DFT results

| Formula | System | Method | Remark | Shortest bond from adsorbate C to surface Ru [Å] | Shortest bond from adsorbate O to surface Ru [Å] | C-H bond length within the adsorbate [Å] | C-O bond length within the adsorbate [Å] | O-H bond length within the adsorbate [Å] |
|---|---|---|---|---|---|---|---|---|
| CH2OH adsorbed on Ru(0001) precovered with 11.8 F per nm² | 1.02 nm² cell | rev-vdW-DF2 | the layer rearranges into a higher form than its reference, and a lower one may exist | 2.14 | 2.19 | 1.10 | 1.44 | 1.01 |